| crystal | system | method | remark | free-surface segregation energy from its most stable form, off the lattice sites beside an empty Si site, in bulk NiSi2 (negative if bound) (solute on the NiSi2 fracture surface) [eV] |
|---|---|---|---|---|
| C incorporated on the Si sublattice at the NiSi₂/3C-SiC coincidence interface (both crystals (111)-oriented and Si-terminated) | one solute atom per 1.13 nm², matched at 9:13 surface cells, rotated by 13.9°, SiC strained by 2.9% and 2.9% | r²SCAN | not checked against measurements; an idealized interface, with no sites tried inside the SiC; the conductor would break within itself first | -0.24 |